DFT results

Compound, Method, Remark, ΔE_el for the reaction [eV], "Thermodynamic driving force as ΔG of reaction at 200 °C, each gas at 1 bar [eV]", "Thermodynamic driving force as ΔG of reaction at 300 °C, each gas at 1 bar [eV]", "Thermodynamic driving force as ΔG of reaction at 400 °C, each gas at 1 bar [eV]"
reaction MoOCl4(g) + 2 SiH4(g) → Mo(s) + 2 SiCl2(g) + 4 H2(g) + 1/2 O2(g), RPBE//rev-vdW-DF2, "this method missed its lab check, putting depositions too far uphill", 2.88, 0.44, -0.02, -0.49
reaction Ru(EtCp)2(g) + 5/2 CH3OH(g) → Ru(s) + 7 C2H4(g) + 5/2 CO(g), rev-vdW-DF2, "this method missed its lab check, putting depositions too far uphill", 6.31, 0.93, -0.06, -1.04